Computed values

When YGaSe2 [R-3m] is calculated with PET-OMat-S (machine-learned potential), the formation energy from the elements is -1.27 eV per atom. We ran MS1 on NiCu2Zn3 [P4/mmm] (remark: doubtful: it includes the strain energy of another functional's geometry) and found that its formation energy from the elements is -0.14 eV per atom. When Sc6Ag5AuAl6 [P3] is calculated with rMS-RPBEl (remark: doubtful: it includes the strain energy of another functional's geometry), the formation energy from the elements is -0.51 eV per atom. When Cd2ZnNAs [P21/m] is calculated with WC (remark: doubtful: it includes the strain energy of another functional's geometry), the formation energy from the elements is 0.16 eV per atom.